Crystal, System, Theory, Remark, Result
CH3/Si-terminated NiSi2(111) with an Ni precoverage of 15.6 nm⁻², 1.15 nm² of surface per periodic cell, optB88-vdW//rev-vdW-DF2, the same calculation in rev-vdW-DF2 missed its lab check on clean surfaces, "surface binding energy of the adsorbate, E_b (negative if bound) -1.78 eV; ΔΔE_ads vs. clean surface (positive = weaker binding) 0.91 eV"
H2 adsorbed on Ir(211) with a precoverage of 1.8 CH2CHCH2 nm⁻², 1.09 nm² of surface per periodic cell, optB88-vdW//rev-vdW-DF2, the same calculation in rev-vdW-DF2 missed its lab check on clean surfaces; it may split as it lands, "surface binding energy of the adsorbate, E_b (negative if bound) -0.12 eV"
PH3 adsorbed on a free monolayer of MoSe2, "coverage 0.66 per nm², intact", ωB97M-V//r2SCAN+rVV10, not checked against measurements, "adsorption energy, negative when adsorption is favourable -0.22 eV"
MoOCl4 on clean monoclinic HfO2(-111), 0.76 intact molecules per nm², HSE06-D3//r2SCAN+rVV10, not checked against measurements, "adsorption energy, negative when adsorption is favourable -3.43 eV"
PH3 on the bare gold (111) surface, 0.86 intact molecules per nm², vdW-DF2, the same calculation in r2SCAN+rVV10 missed its lab check; the real surface's reconstruction is left out, "adsorption energy, negative when adsorption is favourable -0.52 eV"
H2O adsorbed on the (10-15) surface of ruthenium precovered with 1.2 dmpd per nm², "1.69 nm² cell, dmpd: 2,4-dimethylpentadienyl", rev-vdW-DF2, this method missed its lab check on clean surfaces, "surface binding energy of the adsorbate, E_b (negative if bound) -0.81 eV"
"MoO2Cl2 on MgO(111) after fluorination, bearing 13.1 bridging F per square nanometre", 1.09 intact molecules per nm², rev-vdW-DF2//r2SCAN+rVV10, not checked against measurements, "adsorption energy, negative when adsorption is favourable -0.28 eV"
"hexafluorobutadiene adsorbed on 4H-SiC(0001), with one H on each top Si atom", "coverage 1.02 per nm², intact", ωB97M-V//r2SCAN+rVV10, not checked against measurements, "adsorption energy, negative when adsorption is favourable -0.35 eV"
I adatom on Ni-terminated δ-Ni2Si(100) (b < a < c setting) with 15.3 Si nm⁻² preadsorbed, 1.05 nm² of surface per periodic cell, optB88-vdW//rev-vdW-DF2, the same calculation in rev-vdW-DF2 missed its lab check on clean surfaces, "surface binding energy of the adsorbate, E_b (negative if bound) -2.57 eV; ΔΔE_ads vs. clean surface (positive = weaker binding) 0.49 eV"
MoCl4* on Si-terminated tetragonal MoSi2(112) precovered with 16.9 Si*/nm², 1.24 nm² of surface per periodic cell, RPBE//rev-vdW-DF2, the same calculation in rev-vdW-DF2 missed its lab check on clean surfaces; the surface itself rearranges; the layer rearranges into a lower form than its reference; the layer has a lower arrangement that the search missed, "surface binding energy of the adsorbate, E_b (negative if bound) -0.98 eV"
adsorbed CHCCHCO on Rh(100), -, optB88-vdW//rev-vdW-DF2, the same calculation in rev-vdW-DF2 missed its lab check, "surface binding energy of the adsorbate, E_b (negative if bound) -4.32 eV; formation energy w.r.t. CH4(g) + H2O(g) + H2(g) 4.11 eV"
MoO2(acac)2 on Si-precovered Mo(321) (5.4 Si per nm²), "1.67 nm² cell, acac: acetylacetonate", r2SCAN+rVV10//rev-vdW-DF2, the same calculation in rev-vdW-DF2 missed its lab check on clean surfaces, "surface binding energy of the adsorbate, E_b (negative if bound) -4.50 eV"
"ZrCp(NMe2)3 adsorbed on GaN(0001), with NH2 on three in four of the top Ga atoms and NH3 on the rest", "coverage 0.95 per nm², intact", HSE06-D3//r2SCAN+rVV10, not checked against measurements; the slab has an unscreened polarization field, "adsorption energy, negative when adsorption is favourable -0.82 eV"
Al-terminated Ni2Al3(10-11) with an adsorbed F atom, -, r2SCAN+rVV10//rev-vdW-DF2, the same calculation in rev-vdW-DF2 missed its lab check, "surface binding energy of the adsorbate, E_b (negative if bound) -5.90 eV; E_form using HF gas and H2 gas as references -2.23 eV"
Al(acac)I2 adsorbed on Al/Cu-terminated θ-CuAl2(101), acac: acetylacetonate, rev-vdW-DF2, "this method missed its lab check; some starts fell apart, so it may be short-lived", "surface binding energy of the adsorbate, E_b (negative if bound) -1.16 eV; reaction energy of formation from solid aluminum and the gases CH4, H2O, HI and H2 0.25 eV"
"AlMeCl2 adsorbed on Si(111), with one H on each top Si atom", "coverage 0.87 per nm², intact", r2SCAN+rVV10, "not checked against measurements; counts from the monomer, though the vapour can be largely dimers", "adsorption energy, negative when adsorption is favourable -0.51 eV"